First-principles data

Calculations on RuPo2 (Pa-3, cubic) with r²SCAN yield a mass density of 11.51 g/cm3 and an E_coh of 3.59 eV per atom.
Calculations on Ir2WO6 (P321) with r²SCAN+U yield a mass density of 11.47 g/cm3 and an energy relative to the most stable decomposition products of 123 meV per atom.
Calculations on the thulium tantalum boride TmTa5B12 (P2/m, monoclinic) with r²SCAN yield a mass density of 11.82 g/cm3 and a DOS(EF) of 0.249 per eV per atom.
With r²SCAN, we obtain for Sc9Ti4N14 (P-1) a mass density of 4.39 g/cm3, an energy relative to the most stable decomposition products of 22 meV per atom, an E_coh of 6.54 eV per atom and a DOS(EF) of 0.11 per eV per atom.
With rev-vdW-DF2, we obtain for As2Te3 (P6_3/mmc, hexagonal) (treated as non-magnetic) a mass density of 6.26 g/cm3 and a DOS(EF) of 0.001 per eV per atom. As measured, As2Te3 (C2/m) has a density of 6 g/cm³ (300 K).
With r²SCAN+rVV10, we obtain for HfGeS3 (R3c, rhombohedral) a mass density of 5.31 g/cm3, an energy relative to the most stable decomposition products of 132 meV per atom and an E_coh of 5.07 eV per atom.
With GGA-PBEsol, we obtain for the radium bismuth oxide Ra3Bi4O12 (P4/mmm, tetragonal) a mass density of 8.84 g/cm3, an energy relative to the most stable decomposition products of 42 meV per atom and a DOS(EF) of 0.10 per eV per atom.
With r²SCAN+rVV10, we obtain for ErBO3 (P-1, triclinic) a mass density of 7.69 g/cm3 and an energy relative to the most stable decomposition products of 41 meV per atom.
Calculations on Pt4Ge3Sb2Te3 (P-1, triclinic) with r²SCAN+rVV10 yield a mass density of 10.43 g/cm3, an energy relative to the most stable decomposition products of 20 meV per atom, an E_coh of 4.64 eV per atom and a DOS(EF) of 0.04 per eV per atom.
Calculations on the thallium gold sulfide Tl3Au5S4 (R-3m, rhombohedral) with r²SCAN yield a mass density of 8.82 g/cm3, an energy relative to the most stable decomposition products of 102 meV per atom and an E_coh of 3.15 eV per atom.
With r²SCAN+rVV10, we obtain for the zinc hafnium selenide Zn2HfSe4 (I-4, tetragonal) a mass density of 5.81 g/cm3, an energy relative to the most stable decomposition products of 201 meV per atom and an E_coh of 3.91 eV per atom.
With r²SCAN, we obtain for the calcium tin oxide Ca3SnO2 (P6_3/mmc, hexagonal) a mass density of 4.07 g/cm3, an energy relative to the most stable decomposition products of 130 meV per atom, an E_coh of 4.80 eV per atom and a DOS(EF) of 0.13 per eV per atom.